We ran r²SCAN on an O atom (bonded to 1 In, 1 Ga and 1 Zn; 3.29 Å from the defect) at an O vacancy (charge 0; the missing O was bonded to 3 In; nearest metals In at 1.3 Å, In at 1.9 Å, In at 2.6 Å, In at 3.6 Å and Zn at 3.8 Å) in a-In–Ga–Zn–O with cation ratio In:Ga:Zn = 3:1:2 (remark: such values missed their lab check; a learned potential made the glass; the sign means little, as η is near 1) and found that its quadrupole coupling C_Q of ¹⁷O is -3.20 MHz and its field-gradient asymmetry η is 0.91.

When dissociative electron attachment to gas-phase Rh(CO)(PH3) producing Rh(PH3)⁻ and CO is calculated with ωB97M-V//ωB97X-D3(BJ) (remark: not checked against measurements; a ground state's spin is unsure), the thermochemical threshold energy at 0 K is 1.44 eV.

We ran DD-PBE0 on an interstitial O2 molecule in amorphous Ga-Zn oxide (Ga:Zn = 1:1) (at a site beside a void where it rests at charge 0 as a triplet O2 molecule, with O bonded to no metal, and O bonded to no metal, Fermi level at the conduction band minimum, against O2 gas) (remark: a learned potential made the glass; not checked against measurements, and a related check on crystals missed; without dispersion; one site in one model) and found that its formation energy (charge 0) is 1.11 eV and its formation energy (charge -1) is -0.07 eV.

When a free-standing (11-20) film of 6 cation layers cut from α (corundum, R-3c) Al2O3 (indexed on a 4.8 × 4.8 × 13.0 Å cell, with 2 × (O replaced by 2 F) on each face per 36 Å² cell) is calculated with r2SCAN+rVV10 (remark: not checked against measurements), the effective coordination number in cation layer 1 (counted from the surface, mean of both faces) is 5.1, the effective coordination number in cation layer 2 (counted from the surface, mean of both faces) is 5.8 and the effective coordination number in cation layer 3 (counted from the surface, mean of both faces) is 5.8.

We ran r2SCAN + T-matrix and Boltzmann transport on an O-on-C substitution (OC) in zincblende SiC (charge +2, defect conc. 1E20 cm-3, w/o free-carrier scattering) (remark: this method missed its lab check on dopants that give free carriers; the defect's scattering is probably a little low; may not be converged in the phonon mesh) and found that its lattice thermal conductivity at 300 K (with only the defect's force-constant change) is 282 W/(m K).

When Ag self-diffusion along the Σ17 (410)[001] symmetric tilt grain boundary in fcc Ag is calculated with PBEsol (remark: the same calculation in r2SCAN missed its lab check), the formation energy of the Ag vacancy is 0.42 eV and the formation energy of the Ag self-interstitial is 0.20 eV.

We ran RPBE//rev-vdW-DF2 on SiCl2OC(CH3)(CHC(CH3)(O))/CoSi2(111) (Si-terminated) (remark: the same calculation in rev-vdW-DF2 missed its lab check) and found that its formation energy (against CH4(g), H2O(g), SiH4(g), HCl(g) and H2(g)) is 4.62 eV.

We ran scalar-relativistic r2SCAN on the krypton–thallium neutral-atom pair in isolation (lowest state identified, negative values mean the thallium end is negative) and found that its dipole moment (2.4 Å apart) is -2.62 D, its dipole moment (2.6 Å apart) is -2.02 D, its dipole moment (2.8 Å apart) is -1.51 D, its dipole moment (3 Å apart) is -1.11 D, its dipole moment (3.25 Å apart) is -0.75 D and its dipole moment (3.5 Å apart) is -0.49 D.

We ran DD-PBE0 on HSE06 geometries on a Fe-on-Hf substitution (FeHf) in m-HfO2 (charge 0, spin 2, about C1 symmetry, nucleus: O with 1 Fe at 1.82 Å and 2 Hf at 2.13 to 2.17 Å, 1.82 Å from the atom with the most spin) (remark: the ground state is unsure) and found that its isotropic ¹⁷O hyperfine coupling a is -6.27 MHz, its axial ¹⁷O hyperfine coupling b (A∥ = a + 2b) is 4.20 MHz, its quadrupole coupling eQVzz/h of ¹⁷O is -5.98 MHz and its net spin on the atom (in its Voronoi cell) is 0.064 electrons.

We ran r2SCAN-D4//ωB97X-D3(BJ) on the pre-reaction complex of the gas-phase silylation CuI + Si2H6 → Cu(SiH3) + SiH3I (2S+1 = 1) (remark: not checked against measurements) and found that its enthalpy at 298 K relative to the separated reactants is -124.5 kJ/mol.

We ran ωB97M-V/SMD//B3LYP-D4 with no outer waters on [Co(H3SiO4)(H2O)5]⁺(aq) + H3SiO4⁻(aq) ⇌ [Co(H3SiO4)2(H2O)4](aq) + H2O (ligand, in any protonation state: silicate) (remark: this method missed its lab check; the method's mean absolute error on like measurements is 8.1 log units) and found that its log10 of the binding constant at 25 °C is 8.3 and its standard Gibbs energy of reaction at 25 °C is -47.1 kJ/mol.

When the first transition state in the aqueous cleavage of the Si-O bond of Si(CH(CH3)2)(OH)2-OSiH3 (a cluster model of a low-k film or a silane's monolayer) by water (helped by H3PO4) (3 further explicit waters, etchant at 1 mol/L, associative path; at this point: Si-O forms and H transfer) is calculated with B3LYP-D4/C-PCM, the Si-O distance (bond to the leaving group) is 1.810 Å, the magnitude of the imaginary frequency is 457 cm-1, the Si-O distance (forming bond) is 2.106 Å and the angle between the forming bond and the bond to the leaving group is 172 degrees.